Simulation summary

| formula | space group | case | functional | remark | result |
|---|---|---|---|---|---|
| intermetallic Ag$_{5}$Cu$_{3}$ | P4mm, tetragonal | - | r2SCAN | - | lattice constant a 2.881 Å; lattice constant c 14.57 Å |
| As1 P1 V1 W1 | Pmn2$_{1}$, orthorhombic | - | HSE06 | - | theoretical band gap 0.00 eV |
| TiTa2Ge2 | P4/mbm | (100) surface, 13.4 Å film | v2-sregTM | - | work function 4.39 eV |
| CdPo | F-43m | (110) surface, 14.2 Å film | HSE06 | doubtful: it includes the strain energy of another functional's geometry | surface energy 0.16 J/m2 |
| Ta$_{2}$VO$_{6}$ (tantalum vanadium oxide) | C2/m, monoclinic | $\mathrm{Cl_{O}}$ defect (next to 1 Ta), 1 in 24 | LDA | doubtful | net spin moment of the cell 12.98 μB |
| Si1 Sn2 Sr6 | P-62m, hexagonal | - | PET-MAD-S 1.6 (machine-learned potential) | - | volume 36.6 Å³/atom |
| Ca$_{3}$LaTi$_{4}$O$_{12}$ (calcium lanthanum titanium oxide) | Pm, monoclinic | $\mathrm{Sc_{Ti}}$ defect (site 2 of 2), 1 in 8 | PBEsol | - | substitution energy -0.89 eV |
| intermetallic MnFe$_{7}$ | P4/mmm, tetragonal | - | PBEsol | - | density of states within about 0.4 eV of the Fermi level 1.046 states/eV per atom; spin polarisation near the Fermi level 40.90 %; largest spin moment on one atom 2.288 μB |
| SnZrNb2S8 | P3m1 | neutral Nb vacancy (site 1 of 2), 48-atom cell, from the pure elements | rVV10 | - | formation energy 3.94 eV |
| Ti$_{2}$Te$_{3}$ (titanium telluride) | C2/m, monoclinic | (010) face, 3.7 Å film | PBEsol | doubtful: the gap is so narrow that the bands may be crossed or inverted | theoretical band gap 0.06 eV |
| TiO | P-62m | Ca substituting for Ti (6-fold site), 1 in 18 | HSE06 | - | substitution energy 1.32 eV |
| PbS$_{2}$ (lead disulfide) | Pnnm, orthorhombic | (010) face, 10.5 Å film | WC | - | ionization potential 4.27 eV |
| Cd4Zn3SeS6 | C2 | close pair | optB88-vdW | doubtful: it includes the strain energy of another functional's geometry | interaction energy of the pair (negative for attraction) -0.014 eV |
| Ga4AlP4As | I-4 | neutral F interstitial, 30-atom cell, from the pure elements | LDA | doubtful: it includes the strain energy of another functional's geometry | formation energy -1.67 eV |
| Hf1 Pt4 S4 Se6 | Cm, monoclinic | ultrathin sheet, 1 layer | r2SCAN+D3(BJ) | - | formation energy -0.58 eV/atom |
| BaSrAgSb (barium strontium silver antimonide) | F-43m, cubic | $\mathrm{V_{Ba}}^{0}$ defect, 32-atom cell, from the pure elements | PBEsol | doubtful | formation energy 2.60 eV |
| intermetallic MgLaYAg (110) surface | P4mm, tetragonal | 7.9 Å film | PBEsol | - | surface energy 1.00 J/m2 |
| Cs$_{2}$SnHg$_{2}$Te$_{4}$ (cesium tin mercury telluride) | C2/m, monoclinic | (010) face, 9.4 Å film | sX-LDA | - | theoretical band gap 1.12 eV |
| ScSe | P-6m2 | (11-20) surface, 12.6 Å film | r2SCAN | - | surface energy 0.82 J/m2 |
| As1 In1 Mg2 N4 | Pmn2$_{1}$, orthorhombic | - | r2SCAN | - | shear modulus (Hill average) 74.92 GPa; Young's modulus (Hill average) 191.9 GPa; Poisson's ratio (Hill average) 0.281; longitudinal speed of sound in a polycrystal 7.167 km/s; transverse speed of sound in a polycrystal 3.958 km/s; elastic Debye temperature 561.6 K |
| Be1 S3 Te2 Zn4 (11-20) surface | R3m, rhombohedral | 5.9 Å film | LDA | - | ionization potential 5.74 eV |
| PtNi2Ga | I-4m2 | - | PBEsol | without LO-TO splitting | highest zone-center phonon 245 cm-1 |
| Cu2 Ge1 Se2 Te1 (010) surface | Imm2, orthorhombic | 11.9 Å film | PBEsol | - | work function 4.48 eV |
| BeCd2Te3 | Cmc21 | - | LDA | - | theoretical band gap 1.20 eV |